DFT results

Calculations on the Sr-Cu-Zn-Al compound Sr2Cu6ZnAl in C2/m with r²SCAN yield a Vzz at the Sr nucleus of -2.81 ×10²¹ V/m², a (Vxx − Vyy)/Vzz at the Sr site of 0.31, an unsigned quadrupole coupling constant (QCC) of Sr of 20.7 MHz, a highest nuclear quadrupole resonance frequency of strontium of 3.42 MHz, a Vzz at the Zn nucleus of -7.18 ×10²¹ V/m² and a (Vxx − Vyy)/Vzz at the Zn site of 0.01.
Calculations on the strontium rhodium fluoride SrRhF6 in R-3 with r²SCAN yield a Vzz at the Sr nucleus of -0.34 ×10²¹ V/m², a (Vxx − Vyy)/Vzz at the Sr site of 0.00, an unsigned quadrupole coupling constant (QCC) of Sr of 2.50 MHz, a highest nuclear quadrupole resonance frequency of strontium of 0.416 MHz, a Vzz at the Rh nucleus of 24.6 ×10²¹ V/m² and a (Vxx − Vyy)/Vzz at the Rh site of 0.00.
With r²SCAN, we obtain for the Y-In-Sn compound YInSn2 in I4/mmm a Vzz at the Sn nucleus of -11.2 ×10²¹ V/m² and a (Vxx − Vyy)/Vzz at the Sn site of 0.00.
Calculations on dittmarite-type NH4NiPO4·H2O with r2SCAN+U+rVV10 yield a Vzz at the N nucleus of 0.91 ×10²¹ V/m², a (Vxx − Vyy)/Vzz at the N site of 0.93, an unsigned quadrupole coupling constant (QCC) of N of 0.452 MHz, a highest nuclear quadrupole resonance frequency of nitrogen of 0.444 MHz, a Vzz at the Ni nucleus of -0.77 ×10²¹ V/m² and a (Vxx − Vyy)/Vzz at the Ni site of 0.24.
With r²SCAN, we obtain for Hf6FeIn2 in P-62m a Vzz at the Fe nucleus of 8.26 ×10²¹ V/m², a (Vxx − Vyy)/Vzz at the Fe site of 0.01, a Vzz at the In nucleus of 16.4 ×10²¹ V/m², a (Vxx − Vyy)/Vzz at the In site of 0.01, an unsigned quadrupole coupling constant (QCC) of In of 306 MHz and a highest nuclear quadrupole resonance frequency of indium of 51.0 MHz.
Calculations on the sodium thallium uranium chloride Na2TlUCl6 in R3 with r2SCAN+U yield a Vzz at the Tl nucleus of 5.11 ×10²¹ V/m² and a (Vxx − Vyy)/Vzz at the Tl site of 0.00.
Calculations on the magnesium zinc silicide MgZnSi in Pnma with r²SCAN yield a Vzz at the Mg nucleus of -0.36 ×10²¹ V/m², a (Vxx − Vyy)/Vzz at the Mg site of 0.38, an unsigned quadrupole coupling constant (QCC) of Mg of 1.72 MHz, a highest nuclear quadrupole resonance frequency of magnesium of 0.502 MHz, a Vzz at the Zn nucleus of -1.64 ×10²¹ V/m² and a (Vxx − Vyy)/Vzz at the Zn site of 0.54.
With r²SCAN, we obtain for KTlSO4 in P21/m a Vzz at the S nucleus of -0.32 ×10²¹ V/m², a (Vxx − Vyy)/Vzz at the S site of 0.97, an unsigned quadrupole coupling constant (QCC) of S of 0.540 MHz and a highest nuclear quadrupole resonance frequency of sulfur of 0.309 MHz.
Calculations on the Y-Ag-Ga compound Y2AgGa3 in P63/mmc with r²SCAN yield a Vzz at the Ag nucleus of 4.17 ×10²¹ V/m², a (Vxx − Vyy)/Vzz at the Ag site of 0.00, a Vzz at the Ga nucleus of 6.52 ×10²¹ V/m², a (Vxx − Vyy)/Vzz at the Ga site of 0.53, an unsigned quadrupole coupling constant (QCC) of Ga of 27.0 MHz and a highest nuclear quadrupole resonance frequency of gallium of 14.1 MHz.
With r²SCAN, we obtain for the Sc-Ni-Ag compound Sc8Ni2Ag in C2/m a Vzz at the Ni nucleus of 4.13 ×10²¹ V/m², a (Vxx − Vyy)/Vzz at the Ni site of 0.66, an unsigned quadrupole coupling constant (QCC) of Ni of 16.2 MHz, a highest nuclear quadrupole resonance frequency of nickel of 8.66 MHz, a Vzz at the Ag nucleus of -9.19 ×10²¹ V/m² and a (Vxx − Vyy)/Vzz at the Ag site of 0.01.
Calculations on MnPd3Cu4 in I4/mmm with r²SCAN yield a Vzz at the Mn nucleus of 2.05 ×10²¹ V/m², a (Vxx − Vyy)/Vzz at the Mn site of 0.00, an unsigned quadrupole coupling constant (QCC) of Mn of 16.4 MHz, a highest nuclear quadrupole resonance frequency of manganese of 4.92 MHz, a Vzz at the Cu nucleus of 1.74 ×10²¹ V/m² and a (Vxx − Vyy)/Vzz at the Cu site of 0.36.
Calculations on Sr2Sc2Si2O in I4/mmm with r²SCAN yield a Vzz at the Sr nucleus of 1.75 ×10²¹ V/m², a (Vxx − Vyy)/Vzz at the Sr site of 0.00, an unsigned quadrupole coupling constant (QCC) of Sr of 12.9 MHz, a highest nuclear quadrupole resonance frequency of strontium of 2.15 MHz, a Vzz at the Sc nucleus of -1.64 ×10²¹ V/m² and a (Vxx − Vyy)/Vzz at the Sc site of 0.77.
Calculations on the rubidium silver thorium selenide Rb2Ag2ThSe4 in C2/m with r2SCAN+rVV10 yield a Vzz at the Rb nucleus of -1.79 ×10²¹ V/m², a (Vxx − Vyy)/Vzz at the Rb site of 0.02, an unsigned quadrupole coupling constant (QCC) of Rb of 5.78 MHz, a highest nuclear quadrupole resonance frequency of rubidium of 2.89 MHz, a Vzz at the Ag nucleus of -1.35 ×10²¹ V/m² and a (Vxx − Vyy)/Vzz at the Ag site of 0.78.
With r2SCAN+rVV10, we obtain for Rb2LiTlTe2 in Ibam a Vzz at the Rb nucleus of 1.78 ×10²¹ V/m², a (Vxx − Vyy)/Vzz at the Rb site of 0.14, an unsigned quadrupole coupling constant (QCC) of Rb of 5.74 MHz, a highest nuclear quadrupole resonance frequency of rubidium of 2.88 MHz, a Vzz at the Li nucleus of 0.035 ×10²¹ V/m² and a (Vxx − Vyy)/Vzz at the Li site of 0.47.
With r2SCAN+rVV10, we obtain for BiAsN in C2/m a Vzz at the Bi nucleus of -24.3 ×10²¹ V/m², a (Vxx − Vyy)/Vzz at the Bi site of 0.12, an unsigned quadrupole coupling constant (QCC) of Bi of 248 MHz, a highest nuclear quadrupole resonance frequency of bismuth of 41.2 MHz, a Vzz at the As nucleus of -1.14 ×10²¹ V/m² and a (Vxx − Vyy)/Vzz at the As site of 0.74.
With r2SCAN+rVV10, we obtain for the cesium zinc indium iodide CsZnInI4 in P21/m a Vzz at the Cs nucleus of 3.04 ×10²¹ V/m², a (Vxx − Vyy)/Vzz at the Cs site of 0.48, an unsigned quadrupole coupling constant (QCC) of Cs of 0.252 MHz, a highest nuclear quadrupole resonance frequency of cesium of 0.053 MHz, a Vzz at the Zn nucleus of 0.60 ×10²¹ V/m² and a (Vxx − Vyy)/Vzz at the Zn site of 0.35.
With r²SCAN, we obtain for the Ni-Ru-Ga compound NiRu3Ga4 in Pmmm a Vzz at the Ni nucleus of -1.11 ×10²¹ V/m², a (Vxx − Vyy)/Vzz at the Ni site of 0.07, an unsigned quadrupole coupling constant (QCC) of Ni of 4.36 MHz and a highest nuclear quadrupole resonance frequency of nickel of 2.18 MHz.
Calculations on the potassium strontium uranium selenide KSr2USe5 in Immm with r2SCAN+rVV10 yield a Vzz at the K nucleus of 0.87 ×10²¹ V/m², a (Vxx − Vyy)/Vzz at the K site of 0.72, an unsigned quadrupole coupling constant (QCC) of K of 1.27 MHz, a highest nuclear quadrupole resonance frequency of potassium of 0.688 MHz, a Vzz at the Sr nucleus of -3.81 ×10²¹ V/m² and a (Vxx − Vyy)/Vzz at the Sr site of 0.49.
With r²SCAN, we obtain for the copper aluminum chromium selenide CuAl2Cr3Se8 in R3m a Vzz at the Cu nucleus of -0.074 ×10²¹ V/m², a (Vxx − Vyy)/Vzz at the Cu site of 0.00, an unsigned quadrupole coupling constant (QCC) of Cu of 0.396 MHz, a highest nuclear quadrupole resonance frequency of copper of 0.198 MHz, a Vzz at the Cr nucleus of -0.63 ×10²¹ V/m² and a (Vxx − Vyy)/Vzz at the Cr site of 0.98.
With r²SCAN, we obtain for the scandium tin antimonide Sc5Sn2Sb2 in Cmce a Vzz at the Sn nucleus of 10.2 ×10²¹ V/m², a (Vxx − Vyy)/Vzz at the Sn site of 0.03, a Vzz at the Sb nucleus of -4.41 ×10²¹ V/m², a (Vxx − Vyy)/Vzz at the Sb site of 0.51, an unsigned quadrupole coupling constant (QCC) of Sb of 57.9 MHz and a highest nuclear quadrupole resonance frequency of antimony of 16.6 MHz.
With r2SCAN+rVV10, we obtain for Ba3SnCl8 in I4/mmm a Vzz at the Sn nucleus of 0.021 ×10²¹ V/m², a (Vxx − Vyy)/Vzz at the Sn site of 0.00, a Vzz at the Cl nucleus of 3.36 ×10²¹ V/m², a (Vxx − Vyy)/Vzz at the Cl site of 0.06, an unsigned quadrupole coupling constant (QCC) of Cl of 6.64 MHz and a highest nuclear quadrupole resonance frequency of chlorine of 3.32 MHz.
Calculations on Ti3VGa2C2 in P3m1 with r²SCAN yield a Vzz at the V nucleus of -0.76 ×10²¹ V/m², a (Vxx − Vyy)/Vzz at the V site of 0.00, an unsigned quadrupole coupling constant (QCC) of V of 0.950 MHz and a highest nuclear quadrupole resonance frequency of vanadium of 0.204 MHz.
Calculations on the zirconium sulfide ZrS2 in P63mc with r2SCAN+rVV10 yield a Vzz at the Zr nucleus of -0.46 ×10²¹ V/m², a (Vxx − Vyy)/Vzz at the Zr site of 0.01, an unsigned quadrupole coupling constant (QCC) of Zr of 1.95 MHz and a highest nuclear quadrupole resonance frequency of zirconium of 0.585 MHz.
With r²SCAN, we obtain for the zirconium titanium silver oxide Zr2TiAgO in P4/mmm a Vzz at the Zr nucleus of -0.68 ×10²¹ V/m², a (Vxx − Vyy)/Vzz at the Zr site of 0.73, an unsigned quadrupole coupling constant (QCC) of Zr of 2.89 MHz, a highest nuclear quadrupole resonance frequency of zirconium of 0.800 MHz, a Vzz at the Ti nucleus of -3.43 ×10²¹ V/m² and a (Vxx − Vyy)/Vzz at the Ti site of 0.00.